Computed values

With HSE, we obtain for a (010) slab of YNiZn3 (space group P2_1/m) (6.0 Å film) an electron work function of 3.6 eV.